Q: What does r2SCAN+U+rVV10 give for AgMnF4·4H2O [P21/m]?
A: The net magnetic moment μ is 0.22 μ_B/atom.

Q: What does r2SCAN meta-GGA give for BCo2RhSc [P4/mmm]?
A: The free-carrier plasma energy without interband screening is 2.18 eV, the minimum unscreened ħω_p over polarizations is 1.68 eV, the lowest plasmon energy ħω_pl is 14.99 eV, the plasmonic figure of merit −ε′/ε″ at 633 nm is 0.00, the total solar absorptance of an opaque surface is 46 % and the visible light transmittance of a 10 nm film is 22 %.

Q: What does r2SCAN meta-GGA give for Cs4Bi2O5 [Cm]?
A: The bandgap (r2SCAN, SOC not included) is 3.22 eV.

Task: estimate the r2SCAN meta-GGA result for Ag5AlAu6 [Cmmm].
Answer: electric field gradient (EFG) V_zz at aluminum nuclei -0.34 ×10²¹ V/m², asymmetry parameter of the electric field gradient at Al 0.29, Al quadrupolar coupling constant C_Q (absolute value) 1.20 MHz and highest ν_NQR(Al) 0.355 MHz

Q: What does r2SCAN+rVV10 give for C32H28CaO14PbS4 [C2/m]?
A: The mean atoms-in-molecules (AIM) charge on Ca is 1.67 e, the mean atoms-in-molecules (AIM) charge on Pb is 1.45 e, the mean atoms-in-molecules (AIM) charge on H is 0.10 e, the mean atoms-in-molecules (AIM) charge on C is 0.15 e, the mean atoms-in-molecules (AIM) charge on O is -1.32 e and the mean atoms-in-molecules (AIM) charge on S is 1.96 e.

Task: estimate the r2SCAN+rVV10 result for K2N3 [Fdd2].
Answer: wavelength at the reflectance minimum 560 nm and reflectance at the local minimum of the reflection spectrum 25 %

Q: What does r2SCAN meta-GGA give for Ge2IrPt [P21/m]?
A: The worst-axis resistivity scaling figure of merit ρ_0 × λ is 53.6 ×10⁻¹⁶ Ω m².

Q: What does r2SCAN shifted to the HSE06 gap+SOC give for Br8InK3Tl4 [R-3m]?
A: The calculated absorption onset relative to the band gap is 0.12 eV, the photon energy hν at the 10 per micron onset of direct absorption is 3.34 eV, the absorption coefficient at 589 nm from direct transitions is 0.00 per μm and the ideal solar cell efficiency η (thickness L = 0.5 μm, direct absorption) is 12.5 %.

Task: estimate the r2SCAN meta-GGA result for HgIn4SnS8 [R3m].
Answer: calculated band-gap energy (incl. SOC) 0.00 eV

Q: What does r2SCAN+rVV10 give for Bi2NY4 [I4/mmm]?
A: The formation energy is -1.15 eV/atom.

Task: estimate the r2SCAN meta-GGA result for HfMgNiRh [F-43m].
Answer: Fermi-level DOS projected onto Hf 5d orbitals (per eV per Hf atom) 0.63, Fermi-level DOS projected onto Ni 3d orbitals (per eV per Ni atom) 0.65 and Fermi-level DOS projected onto Rh 4d orbitals (per eV per Rh atom) 0.45

Task: estimate the r2SCAN meta-GGA result for half-Heusler MnPdTe.
Answer: Mn spin moment magnitude (with SOC) 4.36 μ_B

Task: estimate the r2SCAN meta-GGA result for KO4STl [P21/m].
Answer: m_e* (17° from [101]) 0.71 mₑ, m_e* (3° from [10−1]) 1.0 mₑ and conduction-band effective mass along b 1.9 mₑ

Q: What does r2SCAN meta-GGA give for GaIr2Mg4Si [P-6m2]?
A: The n(Si 3p) per atom summed over filled states is 3.4 and the DOS-weighted average of E − E_F over occupied Si 3p states is -3.65 eV.

Task: estimate the r2SCAN meta-GGA result for Zr6FeGa2 [P-62m].
Answer: mean atoms-in-molecules (AIM) charge on Zr 0.89 e, mean atoms-in-molecules (AIM) charge on Fe -2.02 e and mean atoms-in-molecules (AIM) charge on Ga -1.68 e

Q: What does r2SCAN meta-GGA give for Cs2TeF6 [P-3m1]?
A: The nearest-neighbour Te–F distance is 2.09 Å and the nearest-neighbour Cs–F distance is 3.10 Å.